According to DFT-HSE06, the S–O complex (S(N)–O(N)) in cubic BN (charge +1, spin 1/2, about Cs symmetry, nucleus: B with 3 N at 1.53 to 1.54 Å and 1 S at 1.78 Å, 2.66 Å from the atom with the most spin) (remark: this charge is never the stable one) has a ¹¹B quadrupolar coupling constant C_Q of 0.79 MHz, an asymmetry parameter η of 0.22, a net spin within the atom's Voronoi cell of 0.040 electrons, an atomic s spin population ρ_s (PAW sphere) of 0.005 electrons and a p-projected spin magnetization within the atom's PAW sphere of 0.014 electrons.